| compound | case | functional | remark | log10(k_obs/s⁻¹) under pseudo-first-order conditions, 100 Pa co-reactant, 200 °C | log10(k_obs/s⁻¹) under pseudo-first-order conditions, 100 Pa co-reactant, 300 °C | log10(k_obs/s⁻¹) under pseudo-first-order conditions, 100 Pa co-reactant, 400 °C |
|---|---|---|---|---|---|---|
| gas-phase reaction Ga(iPr-amd)3 + H2O → Ga(OH)(iPr-amd)2 + HiPr-amd | iPr-amd: N,N'-diisopropylacetamidinato | transition-state theory on ωB97M-V//PBE0-D3(BJ) | not checked against measurements; the barrier from the reactants' complex may be much higher | -1.6 | -1.0 | -0.5 |
| gas-phase reaction Fe(Me-amd)3 + H2O → Fe(OH)(Me-amd)2 + HMe-amd | Me-amd: N,N'-dimethylacetamidinato | transition-state theory on ωB97M-V//PBE0-D3(BJ) | not checked against measurements; the saddle lies below the separated products; a ground state's spin is unsure; the barrier from the reactants' complex may be much higher | 0.6 | 0.8 | 1.0 |
| gas-phase reaction Zr(OtBu)4 + H2S → Zr(OtBu)3(SH) + tBuOH | - | transition-state theory on PBE0-D3(BJ) | not checked against measurements; the saddle lies below the separated products; the barrier from the reactants' complex may be much higher | 0.4 | 0.4 | 0.4 |